With DFT-HSE06, we obtain for a neutral Sb vacancy (site 1 of 2) in B2PSb (space group R3m) (32-atom cell, from the pure elements) (remark: doubtful: it includes the strain energy of another functional's geometry) a formation energy of 4.6 eV.